{"formula": "GaP", "sg": "F-43m", "case": "Ga vacancy at the Ga core of the Lomer edge dislocation, Burgers vector 1/2⟨110⟩, line along ⟨110⟩, glide plane (001), core structure: 5/7 ring, one defect per 15.4 Å of line", "xc": "r²SCAN", "remark": "the crystal between the cell's cores is strongly sheared; a neighbour fills the vacancy at the core or in the bulk", "core-centre distance of the minimum-energy site, charge +1 [Å]": 3.5}